DFT results

formula	space group	case	functional	remark	result
Ru₂Mo	No. 164	-	DFT (PBEsol)	-	D_calc 11.56 g/cm3; avg. NN distance r_NN 2.586 angstrom; cell parameter a 4.315 angstrom; unit cell dimension c 2.656 angstrom; average distance from the Ru site to its 8 nearest neighbors 2.683 angstrom
WRe₂S₃Se₃	-	free-standing 2D crystal, under an in-plane biaxial strain of -1%	DFT (PBEsol)	doubtful	EA 4.3 eV
Zn₂SeTe	No. 31	-	DFT (PBEsol)	-	reciprocal of the direction-averaged inverse hole effective mass 0.209 mₑ; G_VRH 25.42 GPa; VRH Young's modulus 66.31 GPa; Hill-averaged Poisson ratio 0.304; polycrystalline longitudinal sound velocity 4.023 km/s
ScFeGe	No. 189	-	SevenNet-0 (machine-learned potential)	-	volume 16 Å^3/atom
Ru₃Ga	No. 225	-	DFT-LDA	-	average DOS within approximately ±0.2 eV of the Fermi level 1.114 states/eV per atom; mean magnitude of the group velocity on the Fermi surface 2.049 10⁵ m/s; spin polarisation near the Fermi level -2.18 %; largest on-site spin moment 0.696 μ_B
GaAlNSb	No. 160	-	PBE+D4	doubtful: the k-mesh, or the interpolation on it, may be too coarse	average DOS within approximately ±0.2 eV of the Fermi level 0.223 states/eV per atom; mean magnitude of the group velocity on the Fermi surface 9.899 10⁵ m/s
CaAg5	P6/mmm	-	MACE-MPA-0 (machine-learned potential)	without LO-TO splitting	maximum zone-center phonon frequency (no LO-TO splitting) 185 1/cm
CrAl5	P6322	-0.75% biaxial strain in the (0001) plane	SCAN	-	average DOS within approximately ±0.4 eV of the Fermi level 0.288 states/eV per atom
Li₃Na	No. 225	-	DFT (PBEsol)	-	elastic modulus C44 9.23 GPa; Hill-averaged Poisson ratio 0.357
BiRuLa₂O₆	No. 146	at p = 7.5 GPa	vdW-DF-C09	-	net magnetic moment μ 0.1 μB per atom
Ga₂AlP₃	No. 44	-	MACE-MPA-0 (machine-learned potential)	-	bulk modulus B 85 GPa
AgCuCl2	P3m1	at 4 GPa	GFN1-xTB (tight binding)	-	frequency of the lowest Γ-point optical mode (negative values denote imaginary frequencies) 28.63 1/cm
ilmenite-type AgBiO₃	-	-1.6% (0001) biaxial strain	DFT (PBEsol)	-	strain energy per atom 3.925 meV atom⁻¹; avg. in-plane stress (+ = tension) -2.697 GPa
Pb2TiNbO6	P4/mmm	-	DFT (PBEsol)	-	E_form -2.3 eV atom⁻¹
CdCoF₄	No. 65	[001]–[100] shear strain: +3%	DFT (PBEsol)	-	calculated bandgap 0.2 eV
GeBi3SbS7	P3m1	-	rev-vdW-DF2	-	D_calc 5.835 g/cm3; avg. NN distance r_NN 2.753 angstrom; cell parameter a 3.982 angstrom; unit cell dimension c 21.67 angstrom; average distance from the S site to its first coordination shell 2.827 angstrom
AgInSn2	P-3m1	-	DFT (PBEsol)	-	volume 25 Å^3/atom
B20 RuGe	P213	-3% uniaxial strain along [110]	PET-MAD-S 1.6 (machine-learned potential)	-	volume 14 Å^3/atom
gamma-TiH	No. 131	+2.4% biaxial (001) strain at constant perpendicular cell length	MACE-MPA-0 (machine-learned potential)	-	strain energy per atom 9.439 meV atom⁻¹; avg. in-plane stress (+ = tension) 6.091 GPa
CdZnSeTe	R3m	+1.6% biaxial strain in the (0001) plane	Stillinger-Weber (force field)	-	strain energy per atom 4.285 meV atom⁻¹; avg. in-plane stress (+ = tension) 1.530 GPa
Ga2PAs	P3m1	-	GFN1-xTB (tight binding)	-	frequency of the lowest Γ-point optical mode (negative values denote imaginary frequencies) 59.25 1/cm
W₂MoSi₆	No. 21	-	PBEsol+SOC	-	calculated bandgap 0.0 eV
Rb2TaNbO6	P4/mmm	-	DFT (PBEsol)	doubtful	reciprocal of the direction-averaged inverse hole effective mass 1.415 mₑ
TiBiFe₂O₆	No. 146	at p = 3 GPa	DFT (PBE)	-	net magnetic moment μ 0.0 μB per atom